At the PBEsol level, the Hf-Co-Sn compound Hf2CoSn (P2_1/m) shows a lowest zone-center optical phonon frequency (negative if imaginary) of 60.79 1/cm.